{"compound": "C2H2Cl4", "space_group": "P2_1/c, no. 14", "method": "HSE06+D3", "remark": "doubtful", "hole conductivity effective mass (directional harmonic mean) [m_e]": 4.160}